## Ga2Al4P3Sb3 [P-4m2, tetragonal], P-4m2 site ordering, fraction of unlike pairs = 22%
DFT-PBEsol results
ΔHf: -0.24 eV per atom